{"compound": "Si3H8 adsorbed on Si-terminated tetragonal MoSi2(112)", "method": "r2SCAN+rVV10//rev-vdW-DF2", "remark": "the same calculation in rev-vdW-DF2 missed its lab check on binding energies", "harmonic free energy of adsorption at 10 Pa (200 °C) [eV]": 0.70, "harmonic free energy of adsorption at 10 Pa (300 °C) [eV]": 0.94, "harmonic free energy of adsorption at 10 Pa (400 °C) [eV]": 1.18}
{"compound": "SiF4(ads) on Ir(211)", "method": "r2SCAN+rVV10//rev-vdW-DF2", "remark": "the same calculation in rev-vdW-DF2 missed its lab check on binding energies", "harmonic free energy of adsorption at 10 Pa (200 °C) [eV]": 0.70, "harmonic free energy of adsorption at 10 Pa (300 °C) [eV]": 0.90, "harmonic free energy of adsorption at 10 Pa (400 °C) [eV]": 1.11}
{"compound": "CH3CH(CH3)NH2 adsorbed on Ni/Si-terminated NiSi(010) (axes b < a < c)", "method": "optB88-vdW//rev-vdW-DF2", "remark": "the same calculation in rev-vdW-DF2 missed its lab check on binding energies", "harmonic free energy of adsorption at 10 Pa (200 °C) [eV]": -0.24, "harmonic free energy of adsorption at 10 Pa (300 °C) [eV]": 0.02, "harmonic free energy of adsorption at 10 Pa (400 °C) [eV]": 0.28}
{"compound": "RuO2 adsorbed on Ru(0001)", "method": "rev-vdW-DF2", "remark": "this method missed its lab check on binding energies", "harmonic free energy of adsorption at 10 Pa (200 °C) [eV]": -3.63, "harmonic free energy of adsorption at 10 Pa (300 °C) [eV]": -3.35, "harmonic free energy of adsorption at 10 Pa (400 °C) [eV]": -3.08}